DFT results

compound & space group & case & functional & result \\
\hline
AlBN$_2$ & Amm2 & at 4 GPa & r²SCAN0 & calculated smallest direct gap 5.411 eV \\
Sc2InN3 & I4/mmm & -0.75% uniaxial strain along [001] & GW (G0W0 from PBE) & calculated smallest direct gap 1.495 eV \\
ordered Ga$_{0.25}$Al$_{0.75}$N & Cm & Cm order with 42% unlike pairs & PBEsol & density 4.014 g/cm³; mean distance to the nearest neighbour 1.898 Å \\
GaAlN2 & P3m1 & +2% biaxial strain in the (0001) plane & GLLB-SC & electron effective mass 0.24 electron masses \\